Calculated properties

When Cu2 S3 Si1 [No. 8] is calculated with r2SCAN0 (remark: doubtful: it includes the strain energy of another functional's geometry), the relative energy vs. Cc ordering is 152.7 meV/atom.
When Ni7Cu2 [P-31m] (at 8 GPa) is calculated with PBEsol, the density of states N(E) averaged over approximately E_F ± 0.2 eV is 1.443 states/eV per atom, the spin polarization near E_F is -72.81 % and the maximum spin magnetic moment on a single atom is 0.543 μB.
When As1 Ga1 In4 Sb4 [No. 44] (-1.6% (001) biaxial strain) is calculated with HSE06, the calculated minimum direct band gap is 0.218 eV.
When the Ir-Ni compound Ir₅Ni₃ [No. 65] is calculated with SevenNet-0 (machine-learned potential), the lowest zone-centre optic mode frequency (negative when imaginary) is 52.14 1/cm.
We ran rev-vdW-DF2 on Hf₂NbTe₆ (hafnium niobium telluride) [No. 12] and found that its mean Nb-site bond distance (CN = 6) is 2.832 Å.
When Ba2 O1 Te1 [No. 129] (-2% (001) biaxial strain) is calculated with PBEsol, the orientationally averaged effective hole mass (harmonic average) is 0.425 m₀, the median optical transition energy E_med is 5.238 eV, the strain energy per atom is 8.784 meV/atom and the average in-plane stress (tensile positive) is -2.276 GPa.
We ran PBEsol on Sm2CrMoO8 [I-4m2] and found that its length of lattice vector a is 7.372 Å, its c is 6.472 Å, its density ρ is 5.444 g/cm3, its average nearest-neighbor distance is 1.844 Å, its minimum first-shell distance around Cr is 1.697 Å and its longest Cr–neighbour distance in the first coordination sphere is 1.697 Å.
We ran r2SCAN on Au₂AlGaO₄ (gold aluminum gallium oxide) [No. 166] and found that its average volume per atom is 11.6 A^3/atom.
We ran PBEsol on the Ta-Ni-Al compound TaNi₅Al₄ [No. 123] and found that its average volume per atom is 12.1 A^3/atom.
We ran MACE-MPA-0 (machine-learned potential) on Li2ZnSnS4 [P-42c] and found that its bulk modulus B is 39 GPa.
When the Nb-Cu-Pt compound Nb₁₆CuPt [No. 65] is calculated with BEEF-vdW, the density of states N(E) averaged over approximately E_F ± 0.4 eV is 1.009 states/eV per atom.
We ran WC on the Co-Ag-Cu compound Co₄AgCu [No. 38] and found that its density of states N(E) averaged over approximately E_F ± 0.2 eV is 1.032 states/eV per atom, its spin polarization near E_F is -68.72 % and its maximum spin magnetic moment on a single atom is 1.759 μB.
When LuN2 [Fm-3m] is calculated with PET-OMat-S (machine-learned potential), the enthalpy of formation is 0.07 eV/atom.
We ran PBEsol on CrIr7 [Fm-3m] (+1.5% biaxial strain in the (111) plane) and found that its average volume per atom is 14.1 A^3/atom.
When the Cu-Zn-Al compound Cu₃ZnAl₂ [No. 74] (-2.4% (001) biaxial strain) is calculated with r2SCAN (remark: doubtful), the strain energy per atom is 14.71 meV/atom.
When CdZn₃SnO₆ (cadmium zinc tin oxide) [No. 160] is calculated with evGW0@r2SCAN, the calculated minimum direct band gap is 1.281 eV.
We ran MACE-MPA-0 (machine-learned potential) on the Ti-Co-Ag compound Ti₄CoAg [No. 123] and found that its lowest zone-centre optic mode frequency (negative when imaginary) is 88.33 1/cm.
When BaSrZr₂O₆ (barium strontium zirconium oxide) [No. 160] is calculated with BEEF-vdW, the average volume per atom is 15.0 A^3/atom.
When LiCa₂RuO₆ (lithium calcium ruthenium oxide) [No. 87] (uniaxially strained by +0.8% along [110]) is calculated with r2SCAN+D3(BJ)-ATM, the density of states N(E) averaged over approximately E_F ± 0.2 eV is 0.319 states/eV per atom, the spin polarization near E_F is 98.29 % and the maximum spin magnetic moment on a single atom is 0.628 μB.
When SrGeF [R-3m] is calculated with HSE06, the calculated minimum direct band gap is 1.113 eV.
When N1 O1 Sc1 V1 [No. 123] is calculated with r2SCAN+SOC, the maximum spin magnetic moment on a single atom is 2.327 μB and the magnitude of the largest atomic orbital magnetic moment is 0.025 μB.
We ran HSE06+D3(BJ) on C12H14N4O6Zn [P-1] and found that its calculated minimum direct band gap is 4.100 eV.
When Hg₃Zn₂Se₅ (mercury zinc selenide) [No. 8] is calculated with HSE06, the calculated bandgap is 0.63 eV.
When carbonyl sulfide (COS) [No. 160] is calculated with LDA+SOC, the average volume per atom is 17.8 A^3/atom.